DFT results

When 2H-aluminum phosphide ([11-20], [0001] shear strain component = +1.12%) is calculated with DFT (PBEsol), the E_strained − E_unstrained is 0.287 meV per atom and the shear stress τ is 0.402 GPa.

When orthorhombic ordered Ge0.25Si0.75 in Pmn21 (-0.75% equibiaxial strain in (001)) is calculated with DFT-LDA, the E_strained − E_unstrained is 1.224 meV per atom and the mean in-plane stress σ∥ (positive = tensile) is -1.317 GPa.

We ran DFT (PBEsol) on monoclinic Ni-Ag-Cu-Sn compound Ni3Ag2CuSn2 in Pm (+1.5% biaxial strain in (010), no Poisson relaxation) and found that its D(E) averaged from about 0.2 eV below to about 0.2 eV above EF is 0.498 states/eV per atom, its E_strained − E_unstrained is 5.672 meV per atom and its mean in-plane stress σ∥ (positive = tensile) is 4.134 GPa.

We ran MACE-MPA-0 (machine-learned potential) on tetragonal nickel lead antimonide (Ni6PbSb) in P4/mmm and found that its elastic stiffness coefficient c44 is 78.26 GPa.

When orthorhombic ordered Ga0.5Al0.5P0.75As0.25 in Amm2 (-1.2% [010] uniaxial strain) is calculated with DFT (PBE), the atomic volume is 21.4 Å3/atom.

We ran PW91 on half-Heusler TiNiSi and found that its hole effective mass (harmonic mean over directions) is 1.151 m₀.

We ran DFT (PBE) on Co3PdPt2 in P3m1 and found that its D(E) averaged from about 0.2 eV below to about 0.2 eV above EF is 1.015 states/eV per atom, its spin polarization near the Fermi level is -62.86 % and its highest spin magnetic moment among all atomic sites is 1.971 μ_B.

We ran DFT-LDA on hexagonal sodium phosphide (constrained to the Na3As lattice) and found that its minimum optical phonon frequency ω_min at the Γ point (imaginary modes negative) is 89.88 cm^-1.